Simulation summary

With DFT-PBEsol, we obtain for Lu₃Si₂F (space group P-4m2, No. 115) a density of 7.926 g/cm³, a mean distance to the nearest neighbour of 2.507 Å, a lattice constant a of 3.647 Å and a mean distance from the Lu site to its first shell of neighbours of 2.507 Å.
With DFT-PBEsol, we obtain for CrMoN2 (space group P4/mmm) a density of 7.870 g/cm³, a mean distance to the nearest neighbour of 2.089 Å, a lattice constant a of 2.981 Å, a lattice constant c of 4.179 Å and a mean distance from the Mo site to its 6 nearest neighbours of 2.102 Å.